Simulation summary

DFT (PBE) predicts that a neutral vacancy on the O sublattice (next to 1 Al, 1 As and 1 Li) in LiAlAs$_2$O$_7$ in No. 5 (33-atom cell, chemical potentials of the pure elements) has a defect formation energy of 2.10 eV.
MACE-MPA-0 (machine-learned potential) predicts that a Sn-for-P substitution in CaCd$_2$P$_2$ in No. 164 (1 out of 12) has a substitution energy E$_{sub}$ of 1.37 eV.
RPBE predicts that NbCd$_3$ in No. 221 has a density of states N(E) averaged over approximately E$_F$ ± 0.2 eV of 0.419 states/eV per atom and a mean magnitude of the group velocity on the Fermi surface of 4.815 10⁵ m/s.
vdW-DF-C09 gives Fe$_2$Co$_2$PtNi in No. 99 a density of states N(E) averaged over approximately E$_F$ ± 0.4 eV of 0.915 states/eV per atom, a spin polarization near the Fermi level of -52.37 % and a maximum local spin moment of 2.825 μ_B.